Calculated properties

Q: What does r2SCAN meta-GGA give for cubic rubidium silver zinc fluoride Rb4AgZn3F12 in Im-3m?
A: The average QTAIM atomic volume of Rb is 22.4 Å3, the average QTAIM atomic volume of Ag is 14.5 Å3, the average QTAIM atomic volume of Zn is 8.5 Å3 and the average QTAIM atomic volume of F is 13.5 Å3.

Q: What does r2SCAN meta-GGA give for orthorhombic calcium gallium aluminum oxide Ca2GaAlO5 in Ima2?
A: The average QTAIM atomic volume of Ca is 11.1 Å3, the average QTAIM atomic volume of Ga is 9.2 Å3, the average QTAIM atomic volume of Al is 3.2 Å3 and the average QTAIM atomic volume of O is 13.8 Å3.

Task: estimate the r2SCAN meta-GGA result for tetragonal Ti-Nb-Pt compound Ti4NbPt5 in P4/mmm.
Answer: average QTAIM atomic volume of Ti 9.8 Å3, average QTAIM atomic volume of Nb 13.3 Å3 and average QTAIM atomic volume of Pt 20.5 Å3

Q: What does r2SCAN meta-GGA give for MgHf in P4/nmm?
A: The average QTAIM atomic volume of Mg is 15.2 Å3 and the average QTAIM atomic volume of Hf is 29.4 Å3.